| Compound | Case | Functional | Remark | Photon energy at which the O K-edge absorption cross section first reaches 0.25 Mb [eV] | O K-edge XAS centroid (528–548 eV) [eV] | Photon energy of the 1st of 3 absorption maxima at the oxygen K edge [eV] | Position of the 2nd of 3 oxygen K-edge absorption peaks [eV] | Position of the 3rd of 3 oxygen K-edge X-ray absorption peaks [eV] |
|---|---|---|---|---|---|---|---|---|
| a-InGaZnO₄ model prepared by cooling at 270 K/ps | O atom (neighbours Zn at 1.87 Å (which has 4 O), Zn at 1.94 Å (4 O), In at 2.03 Å (5 O)), defect-free, quenched sample 3, 1 eV broadening, energy scale calibrated to ZnO's measured peak | LAK with a full core hole on r2SCAN geometries | such values missed their lab check; a learned potential made the glass | 531.38 | 538.38 | 533.9 | 536.1 | 538.9 |